In the lab, Mg0.5Zn0.5O (alloy) shows a band gap of 4.5 eV (film).
Q: What does DD-r²SCANH give for MgZnO2 (P-4m2)?
A: The calculated band gap Eg is 4.86 eV.

Q: What does HSE12s give for intermetallic SrMgCu2Hg2 (P-3m1)?
A: The calculated band gap Eg is 0.00 eV.

Q: What does HSE06 give for InAl3Sb4 (indium aluminum antimonide) (I-42m)?
A: The calculated band gap Eg is 1.58 eV.

Task: estimate the HSE06 result for Co3Ge (cobalt germanide) (I4/mmm).
Answer: calculated band gap Eg 0.00 eV

Q: What does HSE06 give for Y2ScCu3O6 (yttrium scandium copper oxide) (C2/m)?
A: The calculated band gap Eg is 3.77 eV.

Task: estimate the r2SCAN result for Zr3BN (R32) (fixed Zr3CN cell).
Answer: calculated band gap Eg 0.00 eV

Task: estimate the r²SCAN+D3(BJ) result for I2Br (C2).
Answer: calculated band gap Eg 1.39 eV

In the lab, unstrained MoB (β, Cmcm) shows a band gap of 0 eV (metallic, no gap).
Q: What does HSEsol give for beta-molybdenum monoboride (+1.2% isotropic strain within the (100) plane)?
A: The calculated band gap Eg is 0.00 eV.

Task: estimate the OFR2 result for Hf2ZrN2 (R-3m).
Answer: calculated band gap Eg 0.00 eV

Measurements on InAs (F-43m) find a band gap of 0.35 eV (bulk).
Task: estimate the HSE06 result for InAs (I4/m).
Answer: calculated band gap Eg 0.00 eV

Task: estimate the WC result for intermetallic YTi2Rh3 (P4/mmm) (fixed YHf2Rh3 cell).
Answer: calculated band gap Eg 0.00 eV

Task: estimate the N12-SX result for Sr3PbO4 (strontium lead oxide) (Amm2).
Answer: calculated band gap Eg 2.92 eV